First-principles data

According to r2SCAN+rVV10, the removal of one surface atom as SiF2(g) on F-passivated Si(111) slab, one F per top Si atom, with 5.2 F per square nanometre adsorbed on it (1.15 nm² slab cell) (remark: not checked against measurements; a rebuilt layer, which a real surface needn't reach; an upper bound) has a minimum removal energy over the sites sampled, any ligands coming from the surface of 2.37 eV. At the RPBE//r2SCAN+rVV10 level, the ligand transfer Cl* + BBr3 → Br* + BClBr2, which hands Br to a top Cu atom (originally bonded to 3 Cl) on CuCl(110) surface (1.60 nm² slab cell) (remark: not checked against measurements; the whole slab distorted, so it may not be the real surface) shows an E_ads of the reactant prior to reaction (more negative = stronger binding) of 0.41 eV, a reaction energy with products still adsorbed, relative to the separated reactants of 0.84 eV and a ΔEr between separated reactants and separated products, surface in its lowest-lying structure found of -0.32 eV. At the PBEsol on r2SCAN geometries level, Rh_Al in AuAl2 (purple plague) (Fm-3m) (remark: not checked against measurements) shows a heat of solution of rhodium (references: bulk Rh and bulk Al) of 1.13 eV. At the RPBE level, a single H adatom on Al(110) (remark: not checked against measurements) shows an adatom adsorption energy, E_ads = E(slab+atom) − E(slab) − E(atom) of -2.316 eV. According to r2SCAN, a Zn atom (bonded to 6 O; 4.00 Å from the defect) at interstitial H (charge -1; as H on metal; nearest metals Ga at 1.6 Å, Zn at 1.9 Å, Ga at 3.0 Å, Ga at 3.3 Å and Ga at 3.6 Å) in amorphous Ga-Zn-O with Ga:Zn = 2:1 (remark: not checked against measurements; a learned potential made the glass; usually not the lowest form at this charge; includes a lasting rearrangement of the glass; without the cell's charged background, about 0.2 eV higher per unit of positive charge; with the core hole its sign may differ) has a Zn 1s BE shift (initial state only) vs. mean Zn BE of the defect-free film of 0.17 eV and a Zn 1s binding energy shift without final-state effects, relative to the same atom in the absence of the defect of 0.18 eV. At the PBEsol on r2SCAN geometries level, Ni_P in MoP (molybdenum phosphide) (P-6m2) (rich limits from the elemental reference phases or the onset of spontaneous vacancy formation, neglecting secondary compound phases) (remark: not checked against measurements) shows a defect formation energy of dissolved Ni, Mo-rich chemical potentials, bulk Ni reference of 1.09 eV and a defect formation energy of dissolved Ni, P-rich chemical potentials, bulk Ni reference of 2.61 eV. At the r2SCAN level, Si3Ge (P-4m2) doped with zinc to 7.5×10²⁰ cm⁻³ (2.08% of the silicon sites) (ordered alloy, periodic neutral dopants, 2Si+2Ge neighbor site, undoped r2SCAN lattice parameters, site sym. mm2, w/o SOC) (remark: not checked against measurements; another form is close in energy, and other methods may prefer it) shows an energy of the VBM above the Fermi level for the undoped host at the same hole concentration, assuming rigid bands of 0.430 eV and a Fermi-level DOS of the undoped crystal in the rigid-band approximation (RBA) at the same hole density p of 5.9e+21 per eV per cm³. According to LAK on r2SCAN geometries, an In atom (bonded to 5 O; 3.27 Å from the defect) at interstitial H (charge +1; as a hydroxyl; nearest metals In at 2.5 Å, Zn at 2.5 Å, Zn at 2.5 Å, Ga at 2.8 Å and Zn at 3.1 Å) in amorphous InGaZnO4 (remark: such values missed their lab check, which had only other elements; a learned potential made the glass) has a nuclear quadrupole interaction constant C_Q(¹¹⁵In) of 186 MHz. At the r2SCAN level, Y on Ti's site in amorphous TiB2 (mean over sites) (remark: not checked against measurements; a learned potential made the glass) shows a substitutional defect formation energy (bulk Y and bulk Ti reservoirs) of 1.72 eV. At the PBEsol level, the band of the antisymmetric stretch of H bonded to Mo and Si (mixed with the symmetric stretch of H bonded to Mo and Si; 2 modes per cell) at the reacting site after the step SiH3(NiPr2) → SiH3* + NiPr2* on adsorbate-free Mo(110) (1.1 nm² per periodic cell) (remark: such values missed their lab check in r2SCAN+rVV10; the product may have lower forms) shows a mean harmonic wavenumber weighted by IR intensity of 918 cm-1. According to HSE06 at r2SCAN's lattice, Al on Y's site next to Al on Y's site in cubic Y2O3 (Ia-3) (charge 0, C1 symmetry) (remark: the structure may be metastable in r2SCAN) has an average Al–O bond length (4 bonds) for the defect Al atom closer to its nearest O of 1.852 Å and a mean Al–O distance over 2 neighbors of the defect Al with the longer nearest-O distance of 1.854 Å. At the LDA on r2SCAN+rVV10 geometries level, a shorted capacitor of tetragonal (P4mm) BaTiO3 (001) between Pt(001) electrodes (17 cation planes thick, ending in TiO2, fcc Pt strained to fit the film, abrupt single-domain model, with Sn in place of all the outermost cations at its top interface, polarized toward the top interface, reached by spontaneous reversal from the opposite polarity) (remark: the same calculation in HSE06 missed its lab check) shows an electron injection barrier at the electrode from which the polarization points away of 0.31 eV, a Φn (P pointing toward the interface) of 1.26 eV, a depth of the valence-band maximum below the electrode Fermi level (P away from the interface) of 1.48 eV and a hole Schottky barrier height with polarization pointing toward the interface of 0.54 eV. At the r2SCAN level, the Mo-doped Σ27(115)[1-10] STGB in fcc Cu (Cu-site substitution at the loosest site, GB area per solute 1.00 nm²) (remark: this method missed its lab check) shows a solute segregation energy, referenced to a substitutional site in bulk Cu (negative values favour segregation) of -0.46 eV. At the HSE06 on r2SCAN geometries level, a Ga atom (bonded to 4 O; 3.22 Å from the defect) at an O vacancy with one H 2.8 Å away (charge -1; as H on metal; the missing O was bonded to 1 Ga and 2 Zn; the metals nearest to the vacant site are Zn at 1.5 Å, Ga at 1.6 Å, Zn at 1.9 Å, Zn at 3.2 Å and Zn at 3.5 Å) in amorphous Ga-Zn-O with Ga:Zn = 1:5 (remark: such values missed their lab check; a learned potential made the glass; metals trap two of the electrons, and in HSE06 such forms are almost never as stable as charge +1) shows a nuclear quadrupole coupling constant C_Q of ⁷¹Ga of 15.4 MHz. At the HSE06 level, the V_O–Sn_In pair in bixbyite indium oxide (In site, CN = 6 (O), d_avg = 2.19 Å, M = 0 μB (q = +3), 1 μB (q = +2)) (remark: one charge is never the lowest (negative U); the pair isn't bound at some charges; the host also self-traps holes; such barriers missed their lab check, and real ones can be far lower) shows a hole capture barrier Eb (classical, CCD, initial charge state q = +2) of 0.71 eV. At the r2SCAN level, a Ga atom (neighbours O at 1.85, 1.89, 1.91 and 1.93 Å; nearest metal Ga at 3.05 Å; 3.97 Å from the defect) at an O vacancy (charge +2; the missing O was bonded to 3 Ga; nearest metals Ga at 1.9 Å, Ga at 2.8 Å, Ga at 2.9 Å, Ga at 3.1 Å and Ga at 3.6 Å) in amorphous Ga-Zn-O with Ga:Zn = 5:1 (remark: such values missed their lab check; a learned potential made the glass; includes a lasting rearrangement of the glass) shows a nuclear quadrupole coupling constant C_Q of ⁷¹Ga of -10.1 MHz and a ηQ of 0.78. According to HSE06 ΔSCF on r2SCAN+rVV10 geometries, a surface O atom (bonded to 2 Ga, and to B of the adsorbate; level with the adsorbate-free surface's top heavy atom) beside reacted BCl3 (split into BCl2 (on Ga and O) and Cl (on Ga)) on pristine β-Ga2O3(010) (adsorbed at an areal density of 0.73/nm²) (remark: its lab check passed, but had no case like this; the surface is metastable, as it has a lower form; other products may be lower) has an O 1s core-level binding energy (CLBE, from the surface's pre-adsorption vacuum level, aligned to one measured peak) of 537.89 eV and an O 1s relative binding energy (substrate line set to zero) of 1.59 eV. According to r2SCAN, a single interstitial Re atom in a-Ni60Nb40 (relaxed from the largest voids, site-averaged) (remark: not checked against measurements; a learned potential made the glass) has a heat of solution relative to bulk Re of 0.48 eV and a saddle-point solution energy of the lowest-barrier hop vs. bulk Re of 2.18 eV. According to r2SCAN, the Sc_Ga–Li_Ga pair in wurtzite gallium nitride (P63mc) (charge -2, atom: Sc with 4 N at 1.98 to 2.12 Å, part of the defect) has a net Bader charge on Sc in the ground state of 1.86 e. At the r2SCAN on HSE06 geometries level, the W_Hf–C_O pair in monoclinic hafnium oxide (P21/c) (charge +1, spin 1/2, on the O site with 4 Hf at a mean 2.20 Å, about C1 symmetry, nucleus: O with 1 W at 1.96 Å and 2 Hf at 2.15 to 2.16 Å, 2.62 Å from the atom with the most spin) (remark: this charge is never the stable one) shows a ¹⁷O quadrupole coupling constant of -2.92 MHz and a spin-up minus spin-down electron count in the atom's Voronoi cell of 0.030 electrons. At the r2SCAN+rVV10 level, polar Pca2₁ Hf0.5Zr0.5O2 with cation-site fractions of 6.25% La and 3.12% W (unstressed, a single quasi-random Zr15Hf14La2WO64 supercell, uniform P reversal in which polar and spacer layers trade places) (remark: not checked against measurements) shows an activation barrier for ferroelectric switching of 38.0 meV per formula unit, an energy difference between the reversed and initial states at fixed dopant positions of 2.5 meV per formula unit and a Ps = ΔP/2 along the c axis of 51.6 μC/cm2. At the r2SCAN+rVV10 level, a shorted metal-ferroelectric-metal structure of Pca2_1 ZrO2(001) with W(110) as top and bottom electrodes (8 cation planes thick, bcc W strained to fit the film, abrupt single-domain model, polarization counted from cubic fluorite, with 1/2 O removed and 1/2 N added for each outermost cation at its top interface, polarized toward the top interface, at the interface that the polarization points toward) (remark: not checked against measurements) shows an areal number density of film Zr to electrode W contacts of 28.8 per nm², a length of the shortest contact between zirconium in the film and tungsten in the electrode of 2.77 Å and an average length of interfacial contacts between Zr atoms of the film and W atoms of the electrode of 3.24 Å. At the PBEsol level, diffusion of the pair of substitutional Al and a vacancy on Ta sites along the Σ13 (31-40) twin boundary in WC-type TaN (remark: not checked against measurements) shows a [0001] migration barrier of 2.74 eV and a [5-720] migration barrier of 4.68 eV. At the LAK on r2SCAN geometries level, an O atom (bonded to 3 In and 1 Zn; to 2 In and 2 Zn without the defect; 1.91 Å from the defect) at an O vacancy holding two H (charge +2; as one H on metal and a hydroxyl; the missing O was bonded to 1 In and 3 Zn; nearest metals Zn at 1.7 Å, In at 1.9 Å, Zn at 2.2 Å, Zn at 2.7 Å and In at 3.3 Å) in amorphous In-Zn-O with In:Zn = 1:2 (remark: such values missed their lab check; a learned potential made the glass) shows a C_Q(¹⁷O) of 2.72 MHz.